Computed values

| formula | symmetry | system | method | result |
|---|---|---|---|---|
| SnY3Mg2 | P-3m1 | - | PBEsol | basal-plane ρλ 31.59 10⁻¹⁶ Ω m²; ρ_0 × λ (∥ c) 19.13 10⁻¹⁶ Ω m²; Poisson's ratio (Voigt–Reuss–Hill average) 0.276; longitudinal wave velocity of the polycrystalline aggregate 4.433 km s⁻¹; v_t (polycrystal) 2.467 km s⁻¹; Θ_D (elastic) 276.9 K |
| Zn2Sr3K | P4mm | - | PBEsol | basal-plane ρλ 18.74 10⁻¹⁶ Ω m²; ρ_0 × λ (∥ c) 31.62 10⁻¹⁶ Ω m²; Poisson's ratio (Voigt–Reuss–Hill average) 0.226; longitudinal wave velocity of the polycrystalline aggregate 2.946 km s⁻¹; v_t (polycrystal) 1.752 km s⁻¹; Θ_D (elastic) 172.6 K |
| MoVC2 | R3m | fixed TiMoC2 cell | r2SCAN | basal-plane ρλ 13.14 10⁻¹⁶ Ω m²; ρ_0 × λ (∥ c) 7.653 10⁻¹⁶ Ω m² |
| SnHf2 | I4/mmm | - | N12 | basal-plane ρλ 37.96 10⁻¹⁶ Ω m²; ρ_0 × λ (∥ c) 18.03 10⁻¹⁶ Ω m² |
| Sc2BaAs2 | I4/mmm | - | PBEsol | basal-plane ρλ 18.62 10⁻¹⁶ Ω m²; ρ_0 × λ (∥ c) 15.67 10⁻¹⁶ Ω m²; Poisson's ratio (Voigt–Reuss–Hill average) 0.268; longitudinal wave velocity of the polycrystalline aggregate 3.998 km s⁻¹; v_t (polycrystal) 2.252 km s⁻¹; Θ_D (elastic) 252.7 K |
| SnCu3 | I4/mmm | fixed Cu3Ge cell | r2SCAN | basal-plane ρλ 8.959 10⁻¹⁶ Ω m² |
| ZnRh3W2 | P4/mmm | - | PBEsol | basal-plane ρλ 7.523 10⁻¹⁶ Ω m²; ρ_0 × λ (∥ c) 10.06 10⁻¹⁶ Ω m²; Poisson's ratio (Voigt–Reuss–Hill average) 0.283; longitudinal wave velocity of the polycrystalline aggregate 5.523 km s⁻¹; v_t (polycrystal) 3.039 km s⁻¹; Θ_D (elastic) 418.1 K |
| hcp Au | P63/mmc | started as hcp | GAM | basal-plane ρλ 8.702 10⁻¹⁶ Ω m²; ρ_0 × λ (∥ c) 9.359 10⁻¹⁶ Ω m² |
| RhRuSrSi2 | I-4m2 | - | PBEsol | basal-plane ρλ 20.02 10⁻¹⁶ Ω m²; ρ_0 × λ (∥ c) 11.63 10⁻¹⁶ Ω m²; Poisson's ratio (Voigt–Reuss–Hill average) 0.208; longitudinal wave velocity of the polycrystalline aggregate 5.507 km s⁻¹; v_t (polycrystal) 3.343 km s⁻¹; Θ_D (elastic) 423.0 K |
| hcp Cd | P63/mmc | at 1.5 GPa | SOGGA | basal-plane ρλ 12.60 10⁻¹⁶ Ω m²; ρ_0 × λ (∥ c) 10.14 10⁻¹⁶ Ω m² |
| Zn2ZrSi | P4/mmm | fixed TiZn2Si cell | r2SCAN | basal-plane ρλ 12.37 10⁻¹⁶ Ω m²; ρ_0 × λ (∥ c) 17.96 10⁻¹⁶ Ω m² |
| InLaAgSr | P4mm | - | PBEsol | basal-plane ρλ 15.00 10⁻¹⁶ Ω m²; ρ_0 × λ (∥ c) 41.73 10⁻¹⁶ Ω m²; Poisson's ratio (Voigt–Reuss–Hill average) 0.311; longitudinal wave velocity of the polycrystalline aggregate 3.161 km s⁻¹; v_t (polycrystal) 1.657 km s⁻¹; Θ_D (elastic) 179.5 K |
| GaAu2Sb | R3m | - | PBEsol | basal-plane ρλ 10.14 10⁻¹⁶ Ω m²; ρ_0 × λ (∥ c) 11.05 10⁻¹⁶ Ω m² |
| PdAgCu | P3m1 | - | r2SCAN | basal-plane ρλ 8.536 10⁻¹⁶ Ω m²; ρ_0 × λ (∥ c) 12.59 10⁻¹⁶ Ω m² |
| AlTi2C | R-3m | - | PBEsol | basal-plane ρλ 12.88 10⁻¹⁶ Ω m²; ρ_0 × λ (∥ c) 58.75 10⁻¹⁶ Ω m² |
| Zn2Ni2MoTi | P-3m1 | - | PBEsol | basal-plane ρλ 20.81 10⁻¹⁶ Ω m²; ρ_0 × λ (∥ c) 11.77 10⁻¹⁶ Ω m²; Poisson's ratio (Voigt–Reuss–Hill average) 0.295; longitudinal wave velocity of the polycrystalline aggregate 5.948 km s⁻¹; v_t (polycrystal) 3.204 km s⁻¹; Θ_D (elastic) 455.9 K |
| ZnW2Si3 | P4mm | - | PBEsol | basal-plane ρλ 11.05 10⁻¹⁶ Ω m²; ρ_0 × λ (∥ c) 16.07 10⁻¹⁶ Ω m²; Poisson's ratio (Voigt–Reuss–Hill average) 0.303 |
| Mg3Au2Ag | P4/mmm | - | PBEsol | basal-plane ρλ 9.504 10⁻¹⁶ Ω m²; ρ_0 × λ (∥ c) 10.36 10⁻¹⁶ Ω m²; Poisson's ratio (Voigt–Reuss–Hill average) 0.323; longitudinal wave velocity of the polycrystalline aggregate 3.778 km s⁻¹; v_t (polycrystal) 1.932 km s⁻¹; Θ_D (elastic) 248.7 K |
| W2MoPt | P4/mmm | - | PBEsol | basal-plane ρλ 5.675 10⁻¹⁶ Ω m²; ρ_0 × λ (∥ c) 6.250 10⁻¹⁶ Ω m²; Poisson's ratio (Voigt–Reuss–Hill average) 0.312; longitudinal wave velocity of the polycrystalline aggregate 5.224 km s⁻¹; v_t (polycrystal) 2.732 km s⁻¹; Θ_D (elastic) 366.6 K |
| LaNiGe2 | R-3m | - | r²SCAN+rVV10 | basal-plane ρλ 19.41 10⁻¹⁶ Ω m²; ρ_0 × λ (∥ c) 19.36 10⁻¹⁶ Ω m² |
| TiHf2N2 | R-3m | - | PBEsol | basal-plane ρλ 30.83 10⁻¹⁶ Ω m²; ρ_0 × λ (∥ c) 20.95 10⁻¹⁶ Ω m²; Poisson's ratio (Voigt–Reuss–Hill average) 0.260; longitudinal wave velocity of the polycrystalline aggregate 5.689 km s⁻¹; v_t (polycrystal) 3.241 km s⁻¹; Θ_D (elastic) 459.1 K |
| InAuPtCa | R3m | - | r2SCAN | basal-plane ρλ 9.898 10⁻¹⁶ Ω m²; ρ_0 × λ (∥ c) 22.28 10⁻¹⁶ Ω m² |
| NiTi3 | P4/mmm | - | PBEsol | basal-plane ρλ 10.34 10⁻¹⁶ Ω m²; ρ_0 × λ (∥ c) 12.91 10⁻¹⁶ Ω m² |
| W3Ge | P4/mmm | - | PBEsol | basal-plane ρλ 7.656 10⁻¹⁶ Ω m²; ρ_0 × λ (∥ c) 5.966 10⁻¹⁶ Ω m² |
| ordered VNiGe0.5Si0.5 | P4mm | - | PBEsol | basal-plane ρλ 15.10 10⁻¹⁶ Ω m²; ρ_0 × λ (∥ c) 7.061 10⁻¹⁶ Ω m²; Poisson's ratio (Voigt–Reuss–Hill average) 0.331; longitudinal wave velocity of the polycrystalline aggregate 6.485 km s⁻¹; v_t (polycrystal) 3.258 km s⁻¹; Θ_D (elastic) 470.4 K |
| MgLaZnIn2 | I4mm | - | PBEsol | basal-plane ρλ 19.70 10⁻¹⁶ Ω m²; ρ_0 × λ (∥ c) 45.33 10⁻¹⁶ Ω m²; Poisson's ratio (Voigt–Reuss–Hill average) 0.259; longitudinal wave velocity of the polycrystalline aggregate 3.932 km s⁻¹; v_t (polycrystal) 2.242 km s⁻¹; Θ_D (elastic) 258.6 K |
| NiIrLa | P-6m2 | - | PBEsol | basal-plane ρλ 50.66 10⁻¹⁶ Ω m²; ρ_0 × λ (∥ c) 58.14 10⁻¹⁶ Ω m²; Poisson's ratio (Voigt–Reuss–Hill average) 0.347; longitudinal wave velocity of the polycrystalline aggregate 4.088 km s⁻¹; v_t (polycrystal) 1.979 km s⁻¹; Θ_D (elastic) 244.6 K |
| Pt2RuNb | P4/mmm | - | r2SCAN | basal-plane ρλ 12.90 10⁻¹⁶ Ω m²; ρ_0 × λ (∥ c) 7.685 10⁻¹⁶ Ω m² |
| ZnIrSr2C | P4/mmm | - | PBEsol | basal-plane ρλ 22.36 10⁻¹⁶ Ω m²; ρ_0 × λ (∥ c) 9.331 10⁻¹⁶ Ω m²; Poisson's ratio (Voigt–Reuss–Hill average) 0.276; longitudinal wave velocity of the polycrystalline aggregate 4.242 km s⁻¹; v_t (polycrystal) 2.359 km s⁻¹; Θ_D (elastic) 277.4 K |
| fcc Ir | Fm-3m | under biaxial strain of -0.8% in the (111) plane | PBEsol | basal-plane ρλ 3.696 10⁻¹⁶ Ω m²; ρ_0 × λ (∥ c) 3.604 10⁻¹⁶ Ω m²; strain energy 4.767 meV per atom; ⟨σ_∥⟩ (tension positive) -7.010 GPa |
| fluorite-type CoSi2 | Fm-3m | uniaxial strain ∥ [111]: -3% | r2SCAN | basal-plane ρλ 9.324 10⁻¹⁶ Ω m²; ρ_0 × λ (∥ c) 9.187 10⁻¹⁶ Ω m²; strain energy 10.26 meV per atom; longitudinal stress in uniaxial tension (+) or compression (−) -8.713 GPa |
| Au2HfCa | P4/mmm | - | r2SCAN | basal-plane ρλ 10.70 10⁻¹⁶ Ω m²; ρ_0 × λ (∥ c) 26.10 10⁻¹⁶ Ω m² |